First-principles data

compound & space group & system & functional & remark & result \\
\hline
bare CoSi2(111), ending in a Si-Co-Si trilayer & - & ordered monolayer of the phosphonic acid C18H39O3P (R-PO(OH)2 → RPO3H* + ½ H2, R = octadecyl) & BEEF-vdW on rev-vdW-DF2 geometries & this kind of calculation missed its lab check; at one density or more, a proton has passed between the heads, so the equation gives their average form; at one density or more, includes a rearrangement of the surface & surface coverage giving the lowest energy per molecule, out of 3.28 and 4.1 4.10 molecules/nm² \\
bare monoclinic ZrO2(-111) & - & surface Zr atom (bonded to 6 O, and to Br of the adsorbate; 1.1 Å below the adsorbate-free surface's top heavy atom) beside intact adsorbed HBr, coverage 0.75 per nm² & r2SCAN+rVV10 & at best metastable, as a reacted form is lower & shortest Zr–O bond 2.04 Å; largest bonded Zr–O distance 2.26 Å; Zr–Br bond length to the adsorbate 3.09 Å \\
gas-phase dissociation AsPhCl2 → AsCl2 + Ph & - & - & CCSD(T)//ωB97X-D3(BJ) & not checked against measurements & dissociation energy at 0 K 3.15 eV \\
SiO2 on (001) silicon (model 2) & - & Si dangling bond (backed by three Si, a centre of the Pb family) with added F near the interface, 1.3 Å into the Si from interface 2 & DFT (r2SCAN) & one site in one model; shallow levels aren't counted; a lower structure may be missing & stable charge q for EV ≤ EF ≤ EC of Si 0.00 e \\
gaseous nBuSH & - & name: 1-butanethiol & G0W0@ωB97X-D3(BJ)//ωB97X-D3(BJ) & - & binding energy of occupied level 7, counted from the highest, with levels of like energy grouped 15.0 eV; binding energy of occupied level 8, counted from the highest, with levels of like energy grouped 15.6 eV; binding energy of occupied level 9, counted from the highest, with levels of like energy grouped 16.2 eV; binding energy of occupied level 10, counted from the highest, with levels of like energy grouped 19.3 eV \\
tetragonal (P42/nmc) Hf0.75Zr0.25O2 with Ti on 6.25% of the cation sites & - & stress-free, one quasi-random Hf23Zr7Ti2O64 cell & r2SCAN+rVV10 & - & average volume per cation 33.13 Å3 \\
H-passivated Si(110) surface with one H bonded to each top-layer Si & - & band of the rock of CH3 bonded to Si (the 3rd highest in wavenumber of 3 such; one mode per cell) at the reacting site after the step Si-H* + SiMe3(NMe2) → Si-SiMe3* + HNMe2, 1.3 nm² cell & DFT (PBEsol) & not checked against measurements; the product may have lower forms & out-of-plane IR intensity per cell 0.0 km/mol \\
orthorhombic Ni2Si & Pnma & point defect Sb_Si, rich limits set by the pure elements or spontaneous vacancies, ignoring other compounds & DFT (r2SCAN) & not checked against measurements & heat of solution of bulk antimony at the Ni-rich limit 0.64 eV; heat of solution of bulk antimony at the Si-rich limit 2.22 eV \\
nitrided SiO2 layer on (11-20)-oriented 4H-SiC & - & N atom (bonded to 1 H at 1.03 Å and 3 Si at 1.83 to 1.90 Å; bonded to the added H; 0.8 Å into the 4H-SiC from the interface) at interstitial H (charge +1; at the interface) in a stack & HSE06 ΔSCF & atoms' shifts narrowly missed their lab check; one small model of the interface & XPS binding-energy shift of N 1s from the same atom's defect-free value 2.91 eV \\
bare WC(0001), ending in W & - & ordered monolayer of the carboxylic acid C11H5F17O2 (R-COOH → RCOO* + ½ H2, R = 1H,1H,2H,2H-perfluorodecyl) & rev-vdW-DF2 & not checked against measurements; a small difference, which magnifies errors; at one density or more, a carboxylate has bent over, and binds through its carbon too & reaction energy ΔEr per molecule inserted into the monolayer (from 2.28 to 2.73 molecules/nm², negative if downhill) -3.0 eV; reaction energy ΔEr per molecule inserted into the monolayer (from 2.73 to 3.42 molecules/nm², negative if downhill) -2.5 eV \\
sublimation Hf2(C8H20N2Si)4(s) → Hf2(C8H20N2Si)4(g) (C8H20N2Si has SMILES CC(C)[N-][Si](C)(C)[N-]C(C)C) & - & molecular crystal, space group P21/c, 4 formula units per primitive cell, hypothetical packing copied from the Zr analogue & r2SCAN-D4//rev-vdW-DF2 & the same calculation in rev-vdW-DF2 missed its lab check on differences between like compounds & static energy of sublimation ΔE_sub, phonons and molecular vibrations excluded 163.7 kJ mol⁻¹; heat of sublimation at 298 K (approximated as static energy − 2RT) 158.7 kJ mol⁻¹; D4 dispersion contribution to the static sublimation energy 128.1 kJ mol⁻¹ \\
indium zinc oxide (amorphous, 1 In per 2 Zn) & - & Zn atom (bonded to 4 O; 2.45 Å from the defect) at interstitial H (charge -1; as a hydroxyl; nearest metals Zn at 2.2 Å, Zn at 2.5 Å, Zn at 2.6 Å, In at 2.8 Å and In at 2.9 Å) & LAK on r2SCAN geometries & such values missed their lab check; a learned potential made the glass; it may ionize in a larger cell; metals trap two of the electrons, and in HSE06 such forms are almost never as stable as charge +1 & ⁶⁷Zn NQCC (C_Q) -23.8 MHz \\
zinc blende CdTe & F-43m & In_Cd–P_Te complex, charge 0, C3v symmetry & PBEsol at r2SCAN's lattice & - & defect bond length d_P-In from a single-k-point calculation in the 64-site supercell 2.536 Å \\
C substituting for O, with H added, near the a-Al2O3/a-InGa3Zn2O8 interface & - & 1.8 Å into the amorphous InGa3Zn2O8 from interface 1 & DFT (r2SCAN) & one site in one model; a metastable level in HSE06; the glass itself may hold the carrier; includes a wider rearrangement of the stack; its depth differs with its charge; the same calculation in HSE06 missed its lab check & Fermi level above the amorphous InGa3Zn2O8 VBM at which charge states +2 and +1 have equal formation energy 1.04 eV \\
amorphous mixed oxide of indium, gallium and zinc in the atomic proportions 1:3:6 & - & Zn atom (bonded to 4 O; 3.46 Å from the defect) at an O vacancy (charge 0; the missing O was bonded to 2 Ga and 1 Zn; nearest metals Ga at 1.5 Å, Ga at 1.6 Å, Zn at 2.4 Å, Ga at 3.3 Å and Zn at 3.5 Å) & DFT (r2SCAN) & not checked against measurements; a learned potential made the glass; with the core hole its sign may differ & initial-state Zn 1s core-level binding energy shift relative to the Zn average in the defect-free film 0.13 eV; change in the atom's initial-state Zn 1s binding energy on introducing the defect 0.35 eV \\
reaction Ru(hfac)2(CO)2* → Ru(hfac)(CO)2* + hfac* on Ru(0001) & - & hfac: hexafluoroacetylacetonate & optB88-vdW//rev-vdW-DF2 & this method puts whole depositions too far uphill & reaction energy with each species adsorbed separately -1.40 eV \\
monoclinic HfO2 & P2_1/c & S_O–Sn_Hf complex, charge +4, at a 3-fold site of O, C1 symmetry, local vibrational mode: the 2nd highest of 2, mainly a stretch of O-S & DFT (r2SCAN) & its lab check passed, but had no case like this & ω_harm 870 1/cm; harmonic LVM frequency with the defect's S as S-34 instead of S-32 863 1/cm; harmonic LVM frequency with one ¹⁶O located 1.59 Å from the defect S replaced by ¹⁸O 839 1/cm \\
molybdenum segregated at the Rh(111)∥TiN(001) coincidence interface & - & most stable site, one solute atom per 1.00 nm², matched at 16:11 surface cells, rotated by 4.3°, TiN strained by 2.4% and -0.8% & DFT (r2SCAN) & an idealized interface, with no sites tried inside the TiN & solute-to-nearest-Rh distance for the Mo solute 2.61 Å; Bader charge of solute Mo 1.08 e; Hirshfeld-partitioned magnetic moment of solute Mo 0.00 μB; Voronoi atomic volume of segregated Mo 13.8 Å3 \\
tetragonal (P42/nmc) HfO2 with Gd on 6.25% of the cation sites and compensating vacancies on 1.56% of the O sites & - & clamped to the polar phase's (001) plane at -1% biaxial strain, in its own lowest orientation, one quasi-random Hf30Gd2O63 cell & DFT (r2SCAN) & not checked against measurements; the tetragonal cell is distorted, and is tetragonal only on average & pseudocubic lattice parameter bpc, with apc ≤ bpc ≤ cpc 5.132 Å \\
Ni substituting for Sc at the Σ3 (112)[1-10] symmetric tilt grain boundary in L12 Al3Sc & - & one solute atom per 1.64 nm² & DFT (r2SCAN) & not checked against measurements & minimum segregation energy over all sites, relative to a substitutional site in bulk Al3Sc (negative if bound) -1.12 eV \\
rutile (TiO2) & - & point defect Re_Ti, net spin 3 μB at charge 0 and 4 μB at charge -1 & DD-r2SCAN & the spin is unsure; depends on the cell's size; such values missed their lab check & Franck–Condon shift dFC in charge state 0, from the geometry of charge state -1 0.80 eV; S (q = 0, from the q = -1 geometry) 17; effective harmonic phonon energy of the q = 0 potential energy curve in the 0/-1 configuration coordinate diagram 40 meV; effective harmonic phonon energy of the q = -1 potential energy curve in the 0/-1 configuration coordinate diagram 34 meV \\
gallium zinc oxide (amorphous, 1 Ga per 2 Zn) & - & O atom (bonded to 1 Ga and 3 Zn; 2.77 Å from the defect) at an O vacancy holding two H (charge 0; as two H on metals; the missing O was bonded to 2 Ga and 1 Zn; nearest metals Zn at 1.7 Å, Ga at 2.3 Å, Ga at 2.3 Å, Zn at 3.4 Å and Ga at 3.4 Å) & HSE06 on r2SCAN geometries & such values missed their lab check; a learned potential made the glass & ¹⁷O quadrupole coupling constant (C_Q) -2.59 MHz \\
diffusion of the pair of substitutional C and a vacancy on N sites along the Σ13 (510)[001] symmetric tilt grain boundary in rock-salt TiN & - & - & DFT (PBEsol) & not checked against measurements & migration activation energy Ea,m parallel to [001] 2.63 eV; migration activation energy Ea,m parallel to [1-50] 4.03 eV; lowest-direction migration energy relative to bulk -1.79 eV; migration barrier in the easiest direction minus the bulk's, plus the segregation energy -1.95 eV \\
aqueous conversion of [Ce(HSO4)(H2O)8]³⁺ (tricapped trigonal prismatic, singlet, ligand bound by 1 sulfuryl O, protonated at sulfuryl O) to [Ce(HSO4)(H2O)7]³⁺ (square antiprismatic, singlet, ligand bound by 1 sulfuryl O, protonated at sulfuryl O) & - & balanced by liquid water; ligand, in any protonation state: sulfate & ωB97M-V/SMD//B3LYP-D4 with no outer waters & not checked against measurements & standard Gibbs free energy change at 25 °C -9.2 kJ mol⁻¹ \\
amorphous In-Ga-Zn oxide (In:Ga:Zn = 2:1:3) & - & O atom (bonded to 1 In, 1 Ga and 2 Zn; 2.52 Å from the defect) at an O vacancy holding one H (charge -1; as H on metal; the missing O was bonded to 2 In and 2 Zn; nearest metals Zn at 1.7 Å, In at 1.8 Å, Zn at 2.0 Å, In at 2.4 Å and In at 3.5 Å) & HSE06 on r2SCAN geometries & such values missed their lab check; a learned potential made the glass; it may ionize in a larger cell; metals trap two of the electrons, and in HSE06 such forms are almost never as stable as charge +1 & ¹⁷O quadrupole coupling constant (C_Q) -2.84 MHz \\
amorphous mixed oxide of indium, gallium and zinc in the atomic proportions 3:2:1 & - & In atom (bonded to 5 O; to 6 O without the defect; 3.79 Å from the defect) at an O vacancy holding two H (charge 0; as two H on metals; the missing O was bonded to 2 In and 2 Ga; nearest metals Ga at 1.6 Å, Ga at 1.9 Å, In at 2.9 Å, In at 3.4 Å and In at 3.5 Å) & LAK on r2SCAN geometries & such values missed their lab check, which had only other elements; a learned potential made the glass; includes a lasting rearrangement of the glass & C_Q(¹¹⁵In) 255 MHz \\
O added to a regular As-As bond near the interface of Al2O3 on the As-terminated (001) face of GaAs & - & 1.0 Å into the GaAs from interface 1, the upper As-terminated (001) face of GaAs against Al2O3 & TASK & one site in one model; shallow levels aren't counted; the passivant doesn't stay bonded at the defect; the defect moves or rebonds away from this site; includes a wider rearrangement of the stack & stable charge state q at EF = EV (GaAs) 0.00 e; stable charge state at the CBM of GaAs -2 e \\
hexagonal La2O3 & P-3m1 & F on O's site next to a vacancy of O, charge -2, spin 3/2, on the O site with 6 La at a mean 2.73 Å and the O site with 4 La at a mean 2.39 Å, about Cs symmetry & hybrid DFT (HSE06) & the ground state is unsure & total spin-up minus spin-down population of the F atoms 0.08 electrons; total spin-up minus spin-down population of the La atoms 1.89 electrons; total spin-up minus spin-down population of the O atoms 1.03 electrons \\
corundum (Al2O3) & - & C_O–Ge_Al complex, charge 0, spin 1/2, about C1 symmetry, nucleus: C with 1 Ge at 1.83 Å and 3 Al at 1.91 to 2.03 Å, part of the defect and with the most spin & PBEsol on HSE06 geometries & - & carbon-13 contact hyperfine coupling 42.6 MHz; ¹³C anisotropic hyperfine parameter b (A∥ = a + 2b) 63.1 MHz; local spin population from Voronoi analysis 0.703 electrons \\
gaseous SrBr & - & name: strontium monobromide & binary-encounter-Bethe (BEB) theory on G0W0 levels//ωB97X-D3(BJ) & not checked against measurements & peak position of the electron-impact ionization cross section 41 eV \\
regular O atom (as a self-trapping site) near the interface of amorphous HfO2 on amorphous In3GaZn2O8 & - & 1.3 Å into the amorphous In3GaZn2O8 from interface 1, at a site bonded to 1 Hf + 2 In & hybrid DFT (HSE06) & one site in one model & total spin magnetic moment (q = +2) 0.00 μB \\
ZrHfO4 & Pc & F_O–Ti_Hf complex, polar orthorhombic phase, Hf and Zr in alternate (001) planes, charge +2, spin 1/2, on the O site with 1 Hf and 2 Zr at a mean 2.11 Å, about C1 symmetry, nucleus: Zr with 7 O at 2.02 to 2.36 Å, 2.36 Å from the atom with the most spin & PBEsol on HSE06 geometries & hardly checked against measurements for such a metal; the isotropic part lacks core polarization & ⁹¹Zr anisotropic hyperfine coupling constant b (A∥ = a + 2b) -0.71 MHz \\